Q: What does r²SCAN give for Cu5Mg6Ni (Immm, no. 71)?
A: The free-carrier plasma energy without interband screening is 7.24 eV, the lowest of the three principal unscreened plasma energies is 7.04 eV, the plasmonic FOM (−Re ε/Im ε) at 633 nm is 0.74, the opaque-surface solar absorptance α_sol is 20 %, the luminous transmittance T_lum for a 10 nm thin film is 21 % and the absorptive part ε2 of the interband dielectric function averaged from 800 to 2500 nm is 22.

Q: What does r²SCAN give for CuMg6Zn (I4/mmm, no. 139)?
A: The Vzz(Cu) is 0.71 ×10²¹ V/m², the asymmetry parameter of the electric field gradient at Cu is 0.00, the magnitude of CQ(Cu) is 3.78 MHz, the frequency of the uppermost Cu NQR line is 1.89 MHz, the Vzz(Zn) is 0.97 ×10²¹ V/m² and the asymmetry parameter of the electric field gradient at Zn is 0.00.

Q: What does r²SCAN give for Fe3Pt2 (I4/mmm)?
A: The average Fe Bader charge is 0.53 e and the average Pt Bader charge is -0.79 e.

Q: What does r2SCAN+rVV10 give for Bi3Ir (Im-3, no. 204)?
A: The N_5d(EF) of Ir in states/(eV·Ir atom) is 0.022, the N_6s(EF) of Bi in states/(eV·Bi atom) is 0.002 and the N_6p(EF) of Bi in states/(eV·Bi atom) is 0.046.

Q: What does r2SCAN+U give for Cd2Na3O6U (C2/m, no. 12)?
A: The convex hull distance ΔE_hull is 1 meV/atom and the volumetric mass density is 6.55 g/cm^3.

Task: estimate the r²SCAN result for Y2CoSn2 (C2/m).
Answer: mean Y Bader volume 17.3 Å³, mean Co Bader volume 20.1 Å³ and mean Sn Bader volume 31.4 Å³

Task: estimate the r2SCAN+U result for AlCrF6Na (Imma, no. 74).
Answer: electron m* (∥ a) 2.2 m_e, effective electron mass in the c direction 3.7 m_e and electron m* (∥ b) 6.0 m_e

Task: estimate the r2SCAN+rVV10 result for BaSeTe (Imm2, no. 44).
Answer: real part of the relative permittivity at 633 nm 5.9 and ε″(633 nm) 1.7

In experiments on TiNi (high-temperature phase, Pm-3m), the density is 6.45 g/cm³ (Nitinol, near-equiatomic).
Q: What does r²SCAN give for nitinol (I4/mmm, no. 139)?
A: The volumetric mass density is 6.60 g/cm^3.

Task: estimate the r²SCAN result for Sr4In3 (R-3).
Answer: In 5s PDOS per atom integrated over occupied states 1.6, indium 5s band centre (filled states only, Fermi level at zero) -5.06 eV, In 5p PDOS per atom integrated over occupied states 2.9 and indium 5p band centre (filled states only, Fermi level at zero) -1.04 eV

Task: estimate the r²SCAN result for YMgAu2Ga2 (P-3m1).
Answer: N_4d(EF) of Y in states/(eV·Y atom) 0.90, N_5d(EF) of Au in states/(eV·Au atom) 0.11, N_4s(EF) of Ga in states/(eV·Ga atom) 0.023 and N_4p(EF) of Ga in states/(eV·Ga atom) 0.59

Task: estimate the r2SCAN+rVV10 result for FrCu3S2 (P-3m1).
Answer: Pugh ratio (K/G) 2.24, longitudinal elastic wave velocity (vl) 2.64 km s⁻¹, shear-wave speed cs 1.40 km s⁻¹, vm 1.56 km s⁻¹, Debye temperature θD 155 K and minimal lattice thermal conductivity (k_min) 0.33 W/mK

Q: What does r2SCAN+rVV10 give for Ba5Br2Ge2 (Cmce, no. 64)?
A: The ΔHf is -1.26 eV per atom.

Q: What does r²SCAN give for Ag10BaZn2 (Fmmm, no. 69)?
A: The mean Ba Bader volume is 25.2 Å³, the mean Ag Bader volume is 19.5 Å³ and the mean Zn Bader volume is 14.5 Å³.

Q: What does r²SCAN give for C2CuO6Pb (P-1, no. 2)?
A: The me* is 15.00 m_e.

Task: estimate the r²SCAN result for MgP3Rh4Y2 (P-4m2, no. 115).
Answer: imaginary part of the interband dielectric function at 3 eV 13 and imaginary part of the interband dielectric function at 5 eV 6.9